Simulation summary

## Si₃₆N₂₂C₂₈H₅₄ model of a-SiCN:H at 39 at% H, reaction Si-C + H2O → Si-OH + H-C of one molecule with one Si-C bond, single representative site, bond length 1.85 Å, nearest neighbors 1 H, 1 N and 2 C for the attacked Si and 1 H and 3 Si for the leaving C, whose other bonds lie at 106°, 110° and 116° to the breaking bond
PBE0-D3(BJ) on r2SCAN+rVV10 geometries results
remark: the glass is a bond-switching model
computed band gap Eg at Γ of the pristine host (no molecule present): 5.67 eV
computed Eg(Γ) of the cell in the reactant complex: 5.68 eV
computed zone-center band gap of the transition-state supercell: 5.59 eV
computed supercell band gap at Γ in the product state: 5.69 eV

## amorphous SiBCN network in which 8% of the atoms are hydrogen (simulation cell Si₂₈B₂₄N₅₄C₈H₁₀), reaction Si-N + H2 → Si-H + H-N of one molecule with one Si-N bond, one representative bond of length 1.75 Å between the attacked Si (bound to 4 N) and the departing N (bound to 1 B and 2 Si, at 109° and 129° to the bond)
PBE0-D3(BJ) on r2SCAN+rVV10 geometries results
remark: the glass is a bond-switching model; this glass's gap and easiest reactions may be those of defects; the attacked bond doesn't fully break
computed zone-center band gap of the transition-state supercell: 4.24 eV
computed supercell band gap at Γ in the product state: 4.20 eV